First-principles data

- baddeleyite-type hafnia, defect pair of a fluorine dopant on an oxygen site and a titanium dopant on a hafnium site (F$_{\mathrm{O}}$–Ti$_{\mathrm{Hf}}$), charge 0, spin 1/2, on the O site with 3 Hf at a mean 2.08 Å, about C1 symmetry, nucleus: O with 1 Ti at 2.10 Å and 3 Hf at 2.13 to 2.23 Å, 2.1 Å from the atom with the most spin: HSE smallest-magnitude principal value of the ¹⁷O hyperfine tensor -1.58 MHz, ¹⁷O principal hyperfine coupling constant (middle by magnitude) 4.32 MHz, oxygen-17 hyperfine interaction tensor eigenvalue farthest from zero 5.15 MHz, core-polarization contribution to the ¹⁷O isotropic hyperfine coupling constant 0.58 MHz